Simulation summary

DFT-LDA predicts that anatase-phase TiO<sub>2</sub> in which 2 Ga and 2 Sb replace Ti atoms in a cell of 8 formula units (relaxed to zero stress, lowest-energy configuration sampled, SG P2) (remark: not checked against measurements) has a computed band gap of 2.77 eV.

PBEsol ΔSCF on r2SCAN+rVV10 geometries predicts that a C atom (bonded to H and 2 C, and to Ru of the surface) of intact adsorbed MgCp2 on Ru(0001)-(2×2) with 0.25 ML of O in hcp sites (areal coverage of 0.99 per square nanometer) (remark: not checked against measurements; partly dissociated, with a bond stretched by over 18%) has a core-level C 1s binding-energy shift (relative to C bonded to H, 2 C and Mg in gaseous MgCp2, after adding the adsorbate-free surface's work function) of -1.17 eV.

RPBE//rev-vdW-DF2 gives chd adsorbed on Si-terminated hexagonal MoSi2(10-11) (chd: 1,3-cyclohexadiene) (remark: the same calculation in rev-vdW-DF2 missed its lab check) an adsorption energy (negative if bound) of -0.42 eV and a formation energy (against CH4(g) and H2(g)) of 6.84 eV.

scalar-relativistic LDA gives the Tc–Sn pair (neutral atoms, isolated) (lowest potential curve found, separated-atom asymptote set to zero) (remark: not checked against measurements) an interaction energy (1.4 Å apart) of 41.96 eV, an interaction energy (1.5 Å apart) of 26.91 eV, an interaction energy (1.6 Å apart) of 16.38 eV, an interaction energy (1.8 Å apart) of 4.097 eV, an interaction energy (2 Å apart) of -1.391 eV and an interaction energy (2.2 Å apart) of -3.524 eV.

transition-state theory on HSE06-D3(BJ)//r2SCAN+rVV10 predicts that the reaction O-H* + Si2H6 → O-SiH3* + SiH4 on a-Al<sub>2</sub>O<sub>3</sub> with an OH site density of 7.2 sites/nm² (10 Pa gas pressure, 1.11 nm² cell) (remark: not checked against measurements; one patch of a glass that a learned potential made; other bonds change too; the slab has a lower form) has a Arrhenius activation energy of desorption of the gaseous product (250 °C) of 0.24 eV and a log10 of the rate constant of desorption of the gaseous product in s⁻¹ (250 °C) of 11.3.

PBE0-D3(BJ) predicts that the gas-phase reaction Ru(allyl)2 → Ru(allyl) + allyl (remark: a ground state's spin is unsure) has a shortest Ru-C distance to the leaving ligand in the reactant of 2.047 Å, a longest Ru-C distance to the leaving ligand in the reactant of 2.162 Å, a total Wiberg-Mayer bond order to the leaving ligand of 1.70, a Bader charge on the leaving ligand in the reactant of -0.30 e and an electronic dissociation energy to unrelaxed fragments of 380 kJ/mol.

DFT (r2SCAN) predicts that an O atom (bonded to 2 In and 1 Ga; 2.73 Å from the defect) at interstitial H (charge +1; as a hydroxyl; nearest metals In at 2.7 Å, In at 2.7 Å, Ga at 2.8 Å, In at 2.8 Å and In at 2.9 Å) in amorphous In-Ga-O with In:Ga = 1:1 (remark: such values missed their lab check; a learned potential made the glass; includes a lasting rearrangement of the glass) has a quadrupole coupling C_Q of ¹⁷O of 5.11 MHz and a field-gradient asymmetry η of 0.49.

HSE06-D3(BJ)//r2SCAN+rVV10 predicts that the reaction O-Ta(NMe2)4* + H2O → O-Ta(NMe2)3(OH)* + HNMe2 (co-reactant's ligand exchange; following O-H* + Ta(NMe2)5 → O-Ta(NMe2)4* + HNMe2; the grafted Ta is bonded to one O of the surface) on alpha-cristobalite SiO<sub>2</sub> (101) surface, single silanol coverage 4.9 /nm² (A = 1.63 nm² per surface cell) (remark: not checked against measurements) has an adsorption energy before reaction (negative if bound) of -0.68 eV, a reaction energy (from the separated reactants to the separated products) of -0.39 eV, a reaction energy (from the separated reactants to the separated products, at the best site found) of -0.66 eV, a reaction energy (from the separated reactants to the adsorbed products, before desorption) of -1.32 eV and a desorption energy of the gaseous product of 0.93 eV.